Simulation summary

1. baddeleyite (zirconia), zirconium vacancy, charge -1, spin 1/2, about C1 symmetry, nucleus: Zr with 7 O at 2.03 to 2.29 Å, 3.13 Å from the atom with the most spin: r2SCAN on HSE06 geometries (remark: the state is in doubt; the isotropic part lacks core polarization; in a test radical the isotropic part was over 25% off the all-electron value) b(⁹¹Zr) (axial hf coupling, A∥ = a + 2b) -0.65 MHz
2. HZO (space group Pc), nitrogen at the oxygen position, polar orthorhombic phase, Hf and Zr in alternate (001) planes, charge +2, spin 1/2, on the O site with 2 Hf and 1 Zr at a mean 2.11 Å, about C1 symmetry, nucleus: Zr with 6 O at 2.05 to 2.23 Å and 1 N at 2.22 Å, 2.22 Å from the atom with the most spin: PBEsol on HSE06 geometries (remark: the isotropic part lacks core polarization) b(⁹¹Zr) (axial hf coupling, A∥ = a + 2b) -0.29 MHz
3. c-silicon, interstitial zirconium atom, charge 0, spin 1, about C3v symmetry, nucleus: Zr with 10 Si at 2.48 to 2.83 Å, part of the defect and with the most spin: DD-PBE0 on HSE06 geometries (remark: hardly checked against measurements for such a metal; the ground state is unsure; not fully relaxed; the orbital term is left out, and may be large; the isotropic part lacks core polarization) b(⁹¹Zr) (axial hf coupling, A∥ = a + 2b) 2.78 MHz